Simulation summary

Formula & System & Theory & Remark & Result \\
\hline
gaseous ScCl2(NMe2) & name: dichloro(dimethylamido)scandium & ωB97M-V without VV10//ωB97X-D3(BJ) & not checked against measurements & electronic contribution to the mean static polarizability 14.5 Å3 \\
elementary step CH* -> C* + H* on the Ir(100) surface & - & harmonic transition-state theory on RPBE//rev-vdW-DF2 & - & log10(k$_f$/s⁻¹) at 200 °C 3.0; log10(k$_f$/s⁻¹) at 300 °C 4.9; log10(k$_f$/s⁻¹) at 400 °C 6.1; 300 °C reverse rate constant per site at unit coverages, log10(k/s⁻¹) 5.0 \\
O$_2$ on clean tetragonal SrTiO$_3$(001) with an outermost SrO layer & coverage 0.83 per nm², intact & r2SCAN+rVV10 & the real surface's reconstruction is left out & shortest adsorbate–surface O–Sr distance 2.89 angstrom; largest-magnitude change in O-O bond length on adsorption (signed) 0.017 angstrom \\
aqueous equilibrium [Ge(OH)$_5$]⁻ + C$_3$H$_6$O$_3$ ⇌ [Ge(C$_3$H$_4$O$_3$)(OH)$_3$]⁻ + 2 H$_2$O & ligand, in any protonation state: L-lactate & r2SCAN-D4/SMD//B3LYP-D4 with 12 explicit outer waters & not checked against measurements, and ωB97M-V/SMD's mean absolute error on binding constants is 2.5 log units & log K at 25 °C 8.3 \\